Calculated properties

crystal & case & functional & remark & ¹⁷O quadrupolar coupling constant C_Q [MHz] & quadrupolar asymmetry \\
\hline
low-density a-InGaZnO$_4$ model with ρ = 5.53 g·cm⁻³ & O atom (bonded to 2 In, 1 Ga and 1 Zn at 1.84 to 2.32 Å), defect-free, quenched sample 2 & r2SCAN & such values missed their lab check; a learned potential made the glass & 3.95 & 0.22 \\